DFT results

formula & space group & case & method & remark & result \\
\hline
Sn$_2$TiZr & Pmn2$_1$ & In$_{\mathrm{Sn}}$ center (10-fold site), site fraction 1/16 & DFT (r2SCAN) & - & near-Fermi-level density of states (DOS, window half-width ≈ 0.4 eV) 0.493 states/eV per atom \\
VZrSi$_4$ & F222 & - & DFT (r2SCAN) & - & near-Fermi-level density of states (DOS, window half-width ≈ 0.4 eV) 0.308 states/eV per atom \\
Ga$_4$Na & I4/mmm & neutral V$_{\mathrm{Na}}$ center, 25-atom supercell & DFT (LDA) & - & near-Fermi-level density of states (DOS, window half-width ≈ 0.4 eV) 0.264 states/eV per atom \\
CuSe2 & Pa-3 & - & DFT (LDA) & - & near-Fermi-level density of states (DOS, window half-width ≈ 0.4 eV) 0.557 states/eV per atom \\
MoSi$_4$C$_5$ & P3m1 & - & DFT (LDA) & - & near-Fermi-level density of states (DOS, window half-width ≈ 0.4 eV) 0.230 states/eV per atom \\
1T-TiTe2 & P-3m1 & P substituting for Te, 1 in 18 & DFT (LDA) & - & near-Fermi-level density of states (DOS, window half-width ≈ 0.4 eV) 0.455 states/eV per atom \\
AlTa$_3$C$_2$ & P6$_3$/mmc & Cd$_{\mathrm{Al}}$ center, with 25% cadmium & DFT-PBE & - & near-Fermi-level density of states (DOS, window half-width ≈ 0.4 eV) 0.282 states/eV per atom \\
YSi$_2$ (yttrium disilicide) & P6/mmm & Ga$_{\mathrm{Si}}$ center, site fraction 1/16 & DFT-PBEsol & - & near-Fermi-level density of states (DOS, window half-width ≈ 0.4 eV) 0.506 states/eV per atom \\
TiTaTe4 & P-3m1 & Zr substituting for Ti, 1 in 4 & rev-vdW-DF2 & - & near-Fermi-level density of states (DOS, window half-width ≈ 0.4 eV) 0.553 states/eV per atom \\
Ga$_3$Al$_5$Au$_4$ & P$\bar{4}$3m & - & DFT-PBE & - & near-Fermi-level density of states (DOS, window half-width ≈ 0.4 eV) 0.292 states/eV per atom \\
Zr3WO8 & P-4m2 & - & DFT-PBE & - & near-Fermi-level density of states (DOS, window half-width ≈ 0.4 eV) 0.307 states/eV per atom \\
CoMoSi & F$\bar{4}$3m & - & DFT-PBEsol & doubtful & near-Fermi-level density of states (DOS, window half-width ≈ 0.4 eV) 1.066 states/eV per atom; spin polarization ratio near the Fermi energy 22.08 % \\